DFT results

Calculations on BaSiP2O8 in No. 12 (biaxially strained by -0.8% in the (001) plane) with PBEsol (remark: doubtful) yield a direction-averaged hole mass m_h (harmonic mean) of 2.149 mₑ.
Calculations on Nb2FeNi9 in No. 123 with HSE06 (remark: doubtful) yield a V/N of 12 Å³/atom.
With PBEsol, we obtain for TiTcPdAl in No. 216 a wavenumber of the lowest-lying optical phonon at the Brillouin zone centre (negative if imaginary) of 214.8 1/cm.
Calculations on Fe2TlTe3 in Cmcm with LDA yield a mean density of states in a window of roughly ±0.4 eV centred on E_F of 0.842 states/eV per atom, an electron spin polarization in an energy window around E_F of -10.14 % and a largest on-site spin moment of 1.537 Bohr magnetons.
With r2SCAN, we obtain for K2TiBr6 in No. 87 (remark: doubtful) a direction-averaged hole mass m_h (harmonic mean) of 1.590 mₑ.
With B3LYP, we obtain for F in Cmce (at 6 GPa) a theoretical smallest valence-to-conduction band gap at the same k-point of 6.259 eV.
With optPBE-vdW, we obtain for AgCu4CoSn2 in No. 25 (+2% (010) biaxial strain, out-of-plane dimension fixed) (remark: doubtful) a mean density of states in a window of roughly ±0.2 eV centred on E_F of 0.607 states/eV per atom, an electron spin polarization in an energy window around E_F of -41.43 %, a largest on-site spin moment of 0.967 Bohr magnetons and a strain-induced change in total energy of 7.714 meV per atom.
Calculations on C12Cl8N4S2 in No. 12 (external pressure of 3 GPa) with vdW-DF-C09 (remark: doubtful: the gap is so narrow that the bands may be crossed or inverted) yield a theoretical smallest valence-to-conduction band gap at the same k-point of 0.102 eV.
With v2-sregTM, we obtain for La4In5S13 in Pbam a mean density of states in a window of roughly ±0.4 eV centred on E_F of 0.157 states/eV per atom.
With PBEsol, we obtain for ScGa3Al3N7 in No. 8 (under uniaxial strain of -4.5% in the [010] direction, other dimensions fixed) a direction-averaged hole mass m_h (harmonic mean) of 0.960 mₑ, a strain-induced change in total energy of 27.37 meV per atom and a uniaxial stress σ (positive in tension) of -17.54 GPa.
With mBEEF, we obtain for BiSeI in No. 11 (biaxially strained by +0.5% in the (100) plane) a direction-averaged hole mass m_h (harmonic mean) of 2.526 mₑ.
With PBEsol, we obtain for Co3Rh5 in No. 123 (fixed Co3Pd5 cell) a mean density of states in a window of roughly ±0.2 eV centred on E_F of 1.645 states/eV per atom, an electron spin polarization in an energy window around E_F of -1.14 % and a largest on-site spin moment of 1.678 Bohr magnetons.
Calculations on C6H6Cl6FeO9Ru2 in No. 2 (external pressure of 0.5 GPa) with optB88-vdW yield a largest on-site spin moment of 3.523 Bohr magnetons.
With PET-MAD-S 1.6 (machine-learned potential), we obtain for TlInF6 in No. 148 a ΔH_f of -2.4 eV/atom.
Calculations on SrLi2S2 in No. 141 with GW (G0W0 from r2SCAN) yield a theoretical smallest valence-to-conduction band gap at the same k-point of 4.768 eV.
Calculations on Co4Ni5Pt in No. 38 (+5.4% [100]/[001] shear strain) with HSE06 yield a theoretical band gap of 0.0 eV.
Calculations on PdGe in No. 194 with AM05 (remark: doubtful: it includes the strain energy of another functional's geometry) yield a total-energy difference E − E_Pnma of 121.6 meV per atom.
With PBEsol, we obtain for GaNbO4 in No. 12 (remark: doubtful) a direction-averaged hole mass m_h (harmonic mean) of 2.386 mₑ.
Calculations on MoRh4 in No. 139 with PBEsol yield a ΔH_f of -0.1 eV/atom.
Calculations on Hf3Ti2In3 in Immm with PET-MAD-S 1.6 (machine-learned potential) yield a shear modulus (VRH average) of 48.53 GPa, a Hill Young's modulus E_H of 124.3 GPa, a Hill-averaged Poisson ratio of 0.281, an isotropic aggregate V_P of 4.004 km s⁻¹, a transverse acoustic velocity v_T in polycrystalline form of 2.211 km s⁻¹ and a θ_D from elastic constants of 268.5 K.
Calculations on Sr2FeTaO6 in No. 123 with r2SCAN+SOC yield a mean density of states in a window of roughly ±0.2 eV centred on E_F of 0.144 states/eV per atom and a largest magnitude of the atomic orbital moment μ_L of 0.032 Bohr magnetons.
Calculations on Ti2TaMoC3 in No. 2 (ordered P-1 structure with 80% unlike-atom pairs) with HSE12 yield a mean density of states in a window of roughly ±0.4 eV centred on E_F of 0.303 states/eV per atom.
With PBEsol, we obtain for Ba2PrRuO6 in P4/mmm a V/N of 15 Å³/atom.
With WC, we obtain for H8P2ClF in No. 216 a wavenumber of the lowest-lying optical phonon at the Brillouin zone centre (negative if imaginary) of -129.3 1/cm.